First-principles data

originally adsorbate-free β-Si<sub>3</sub>N<sub>4</sub>(10-10) following uptake of 6.0 H atoms nm⁻², 1.32 nm² cell | r²SCAN+rVV10 (remark: a rebuilt layer, which a real surface needn't reach) | number of broken back bonds in the cell 3
OH/H-terminated GaN(10-10) (OH on every top Ga, H on every top N) with 1.0 HF nm⁻² adsorbed, 0.99 nm² cell | r²SCAN+rVV10 (remark: a rebuilt layer, which a real surface needn't reach) | number of broken back bonds in the cell 6
initially bare InP(110), after adsorbing 16.3 O per nm², 1.47 nm² cell | r²SCAN+rVV10 (remark: a rebuilt layer, which a real surface needn't reach) | number of broken back bonds in the cell 22
one-OH-one-H-per-dimer Ge(100)-(2×1) with all OH on the same side of the row, after 0.8 nm⁻² of the OH is displaced by F, 1.28 nm² cell | r²SCAN+rVV10 | number of broken back bonds in the cell 0
hydroxylated bixbyite Y<sub>2</sub>O<sub>3</sub>(111), with 3.1 bridging OH per nm², after replacing 1.0 OH per nm² by Br, 1.94 nm² cell | r²SCAN+rVV10 | number of broken back bonds in the cell 0
initially bare diamond(100), with symmetric dimers (2×1), after adsorbing 7.9 HF per nm², 1.01 nm² cell | r²SCAN+rVV10 (remark: r2SCAN+rVV10's magnetism here may be an artefact) | number of broken back bonds in the cell 0
initially bare Ag(111), after adsorbing 20.8 O per nm², 0.86 nm² cell | r²SCAN+rVV10 (remark: a rebuilt layer, which a real surface needn't reach; the slab may be too thin) | number of broken back bonds in the cell 55
OH-covered am-Al<sub>2</sub>O<sub>3</sub> in a rearranged geometry, with 0.9 × 10¹⁴ OH/cm² replaced by F, 1.11 nm² cell | r²SCAN+rVV10 (remark: a rebuilt layer, which a real surface needn't reach; one patch of a glass that a learned potential made) | number of broken back bonds in the cell 1